MgSiO3 in R32, at 2 GPa
functional: evGW0@r2SCAN
calculated band gap: 8.8 eV
experimental value: MgSiO3 (enstatite, Pbca) at ambient pressure: band gap = 8.8 eV (300 K, normal-incidence specular reflectance)

L12 TiRh3, uniaxial [111] strain of +1.5%
functional: PBEsol
wavenumber of the lowest-lying optical phonon at the Brillouin zone centre (negative if imaginary): 167.3 cm⁻¹

rhombohedral InBiS2 in R3m, No. 160
functional: r2SCAN
volume per atom: 28 Å3/atom

hexagonal SrNi2Zn3 in P6/mmm, No. 191
functional: PET-OMat-S (machine-learned potential)
volume per atom: 17 Å3/atom

In2GaAlN4 in P-42m, -2% biaxial strain in the (001) plane
functional: HSE06
calculated minimum direct band gap: 1.926 eV

orthorhombic Ir2CuMg in Cmm2, No. 35
functional: r2SCAN+rVV10+SOC
density of states within about 0.4 eV of the Fermi energy: 0.673 states/eV per atom

trigonal WTa3Se4Te4 in P3m1, No. 156
functional: rVV10
c33: 55.28 GPa
c44: 10.40 GPa
isotropic Poisson ratio (VRH): 0.293

monoclinic Rb2OsO2F4 in C2/m, No. 12, strained +1.5% in shear between [010] and [100]
functional: PBEsol
remark: doubtful
ε(0): 9